Compound; Symmetry; Case; Theory; N(E) within ~0.4 eV of EF [states/eV per atom]
hexagonal CaMg6La; P-6m2; neutral Ca vacancy, 48-atom cell; DFT (PBEsol); 0.748